| Compound | Method | Remark | Activation energy for penetration of the sheet from its lowest-energy site [eV] |
|---|---|---|---|
| single Nb adatom on a free-standing pristine 1H-WSe2 monolayer | r2SCAN+rVV10 | not checked against measurements; assumes that the spin changes freely; a lower state that displaces an atom of the sheet isn't counted | 1.30 |